Relaxed structures from a DFT study of the aqueous equilibrium [Cu(NH2OH)2(H2O)4]²⁺ + NH2OH ⇌ [Cu(NH2OH)3(H2O)3]²⁺ + H2O; ligand, in any protonation state: hydroxylamine

They can include metastable forms and fragments. Learned potentials proposed many of the starting structures.

A dissolved species (1 Cu, 15 H, 3 N and 6 O atoms, charge +2, doublet), relaxed in B3LYP-D4 in a continuum of water:
25
pbc="F F F"
Cu -0.238 0.183 -0.204
N 1.051 -0.572 -1.589
O 2.128 0.286 -1.918
H 1.475 -1.45 -1.272
H 0.553 -0.785 -2.461
N -1.524 1.002 1.14
O -0.994 1.121 2.443
H -1.795 1.942 0.832
H -2.384 0.445 1.204
N 1.32 -1.368 1.692
O 1.055 -0.05 1.332
H 1.409 -1.449 2.716
H 0.546 -1.988 1.37
O -1.689 0.575 -1.64
O -0.984 -2.053 0.262
O 0.823 2.297 -0.684
H -2.094 -0.233 -1.999
H 0.356 2.974 -1.198
H -0.982 -2.731 -0.432
H 1.853 1.164 -1.559
H -1.848 -2.132 0.697
H -1.357 1.06 -2.415
H 2.204 -1.696 1.271
H 1.218 2.767 0.069
H -0.102 0.691 2.344

A dissolved species (1 Cu, 13 H, 3 N and 5 O atoms, charge +2, doublet), relaxed in B3LYP-D4 in a continuum of water:
22
pbc="F F F"
Cu -0.163 -0.17 -0.387
N 2.577 0.49 -0.088
O 1.576 0.491 -1.051
H 3.065 -0.419 -0.061
H 3.273 1.221 -0.302
N -1.997 -0.923 0.058
O -1.881 -2.009 0.953
H -2.461 -1.249 -0.8
H -2.601 -0.211 0.488
N -0.978 1.536 -1.172
O -0.015 2.472 -1.603
H -1.561 2.002 -0.466
H -1.585 1.326 -1.974
O 0.703 -1.962 0.089
O 0.408 0.638 1.699
H 2.171 0.676 0.852
H -2.758 -2.43 1.025
H 0.838 1.982 -1.463
H 0.013 -2.549 0.454
H 1.085 -2.431 -0.672
H 0.006 1.48 1.968
H 0.284 0.04 2.454

A dissolved species (1 Cu, 13 H, 3 N and 5 O atoms, charge +2, doublet), relaxed in B3LYP-D4 in a continuum of water:
22
pbc="F F F"
Cu 0.314 0.142 0.385
N 0.063 1.286 2.044
O -0.247 2.643 1.793
H -0.688 0.908 2.634
H 0.919 1.276 2.61
N -0.124 1.706 -1.964
O -0.426 1.668 -0.612
H 0.578 2.433 -2.172
H -0.971 1.904 -2.518
N 0.403 -1.96 -1.515
O 0.89 -0.676 -1.311
H 1.054 -2.669 -1.14
H 0.286 -2.138 -2.524
O -1.591 -1.205 0.332
O 1.211 -1.382 1.433
H -0.318 2.687 0.809
H 0.26 0.77 -2.239
H -0.517 -2.075 -1.044
H -1.812 -1.748 1.105
H -2.415 -0.754 0.088
H 2.182 -1.325 1.444
H 0.948 -1.491 2.362

A dissolved species with 12 outer waters (1 Cu, 39 H, 3 N and 18 O atoms, charge +2, doublet), relaxed in B3LYP-D4 in a continuum of water:
61
pbc="F F F"
Cu -0.958 0.729 1.125
N 0.286 -0.144 -0.23
O 1.442 0.611 -0.555
H 0.621 -1.065 0.072
H -0.23 -0.298 -1.103
N -2.233 1.62 2.437
O -1.953 1.315 3.791
H -2.232 2.642 2.338
H -3.189 1.301 2.251
N 0.863 -0.639 2.974
O 0.309 0.616 2.729
H 1.027 -0.763 3.982
H 0.186 -1.362 2.643
O -2.395 1.037 -0.288
O -1.433 -1.525 1.747
O 0.392 2.718 0.505
H -2.598 0.2 -0.787
H 0.24 3.479 -0.11
H -1.534 -2.189 1.027
H 1.202 1.536 -0.233
H -2.181 -1.608 2.38
H -2.124 1.672 -1
H 1.773 -0.729 2.463
H 0.908 3.03 1.283
H -1.012 0.991 3.73
O -0.17 4.541 -1.417
H -0.654 3.845 -1.924
H 0.597 4.772 -1.962
O 1.722 2.905 2.905
H 1.329 1.996 2.934
H 2.677 2.769 2.813
O 2.916 -3.182 0.406
H 2.597 -3.701 1.16
H 3.039 -2.269 0.758
O 1.027 -3.109 -1.613
H 1.218 -2.297 -2.136
H 1.709 -3.128 -0.899
O -1.403 -3.115 -0.493
H -0.491 -3.132 -0.905
H -1.734 -4.024 -0.532
O -1.661 2.507 -2.46
H -2.426 2.833 -2.957
H -1.356 1.691 -2.948
O 3.124 -0.577 1.29
H 2.72 -0.019 0.587
H 3.962 -0.153 1.53
O -2.731 -1.165 -1.791
H -3.611 -1.452 -2.078
H -2.312 -1.951 -1.35
O 1.524 -0.751 -3.037
H 2.229 -0.774 -3.727
H 1.818 -0.117 -2.356
O -1.035 0.153 -3.6
H -1.611 -0.405 -3.031
H -0.118 -0.179 -3.454
O -3.301 -1.228 3.758
H -3.2 -1.797 4.537
H -2.878 -0.381 4.006
O 3.412 -0.924 -5.026
H 4.261 -1.279 -4.719
H 3.638 -0.076 -5.439

A dissolved species with 12 outer waters (1 Cu, 37 H, 3 N and 17 O atoms, charge +2, doublet), relaxed in B3LYP-D4 in a continuum of water:
58
pbc="F F F"
Cu 0.299 -0.628 0.749
N 3.121 -0.62 1.212
O 2.207 -0.536 0.165
H 3.364 -1.602 1.407
H 3.991 -0.087 0.954
N -1.671 -0.782 1.104
O -1.908 -1.557 2.266
H -2.092 -1.264 0.294
H -2.099 0.155 1.238
N -0.018 0.912 -0.534
O 1.166 1.572 -0.951
H -0.62 1.623 -0.107
H -0.497 0.561 -1.384
O 0.567 -2.504 1.548
O 0.959 0.353 2.703
H 2.692 -0.207 2.064
H -2.882 -1.778 2.265
H 1.88 0.986 -0.585
H -0.255 -2.644 2.058
H 0.507 -3.13 0.776
H 0.623 1.286 2.736
H 0.599 -0.089 3.486
O 0.538 4.004 0.219
H 0.995 3.274 -0.255
H 1.095 4.789 0.106
O -4.523 -2.079 2.102
H -5.065 -1.458 2.614
H -4.779 -2.957 2.428
O -2.033 -2.496 -1.274
H -2.711 -3.09 -1.629
H -1.23 -3.055 -1.143
O -2.198 3.601 -0.543
H -2.211 3.103 -1.394
H -1.262 3.839 -0.385
O 1.078 -1.049 -3.983
H 1.583 -1.47 -3.245
H 1.601 -0.272 -4.234
O 2.301 -2.291 -1.857
H 2.391 -1.653 -1.099
H 3.184 -2.66 -2.008
O -0.059 2.843 2.63
H 0.066 3.441 3.381
H 0.213 3.351 1.825
O -1.307 -0.325 -2.828
H -1.602 -1.121 -2.326
H -0.468 -0.585 -3.282
O 0.346 -3.825 -0.774
H 1.094 -3.385 -1.255
H 0.468 -4.78 -0.889
O 5.338 0.849 0.367
H 5.337 1.755 0.715
H 5.315 0.96 -0.597
O -2.558 1.932 1.658
H -2.545 2.491 0.845
H -1.753 2.229 2.135
O -2.443 2.175 -2.899
H -2.088 2.621 -3.682
H -2.038 1.275 -2.909
